Calculated properties

crystal & symmetry & case & functional & result \\
\hline
YPtTiTe5 & P1 & - & r2SCAN+rVV10 & V/N 29.5 A^3/atom \\
monoclinic As4Sb2Zn3 & #4 & - & r2SCAN meta-GGA & formation enthalpy -0.18 eV per atom \\
orthorhombic HfLaO & #57 & - & r2SCAN meta-GGA & formation enthalpy -1.97 eV per atom \\
hexagonal La2P4Zn3 & #194 & - & r2SCAN+rVV10 & formation enthalpy -0.97 eV per atom \\
NiCoMoS4 & Pm & - & r2SCAN+rVV10 & V/N 16.0 A^3/atom \\
Cu2MgGeSe4 & Pc & - & HSE06 hybrid DFT & calculated direct band gap 1.36 eV \\
monoclinic CaN12NaNi2Ti8(40-1) surface & #12 & - & r2SCAN meta-GGA & E_surf 1.08 J/m^2 \\
Fe5Si3 & I4/mcm & (101) surface & GGA-PBEsol & work function φ 4.68 eV \\
orthorhombic B3CoTa3(170) surface & #63 & - & r2SCAN meta-GGA & work function φ 4.18 eV \\
monoclinic BiO7OsW(001) surface & #4 & - & r2SCAN meta-GGA & E_surf 0.07 J/m^2 \\
monoclinic CaGeMn2N4 & #14 & - & r2SCAN meta-GGA & maximum local magnetic moment 3.55 μB; magnetization 0.00 T; Fermi-level spin polarization magnitude 0.00 %; magnetic energy difference ΔE = E_other − EFM (lowest-energy other order) -185 meV per magnetic atom \\
triclinic Al2NbTe6V & #2 & - & r2SCAN+rVV10 & V/N 28.2 A^3/atom \\
CuGeC & C2 & - & r2SCAN meta-GGA & formation enthalpy 0.09 eV per atom \\
triclinic MgSO3·5H2O & #1 & - & r2SCAN+rVV10 & formation enthalpy -1.32 eV per atom \\
hexagonal As2LaLiSr & #186 & - & r2SCAN+rVV10 & net spin moment 0.00 μB/atom \\
orthorhombic LaZn2 & #74 & - & r2SCAN meta-GGA & calculated band gap 0.00 eV \\